DFT results

crystal & symmetry & theory & computed min. direct gap [eV] \\
\hline
rhombohedral rhodium oxyhydroxide & R3m, No. 160 & HSE06 & 3.45 \\
cubic TaAg$_{3}$S$_{4}$ & P-43m, No. 215 & HSE06 & 3.30 \\